When a Ga atom (neighbours O at 1.82, 1.85, 1.86 and 1.91 Å; nearest metal Ga at 2.76 Å; 1.93 Å from the defect) at an O vacancy (charge +2; the missing O was bonded to 1 In and 2 Ga; nearest metals Ga at 1.9 Å, Ga at 2.2 Å, In at 2.7 Å, Ga at 3.2 Å and Zn at 3.5 Å) in amorphous InGaZnO4 of low density (5.24 g/cm³) is calculated with r2SCAN meta-GGA (remark: not checked against measurements; a learned potential made the glass; without the cell's charged background, about 0.2 eV higher per unit of positive charge; with the core hole its sign may differ), the initial-state Ga 1s binding-energy shift (relative to its element's mean in the defect-free film) is 0.86 eV and the initial-state Ga 1s binding-energy shift (relative to the same atom without the defect) is 0.68 eV.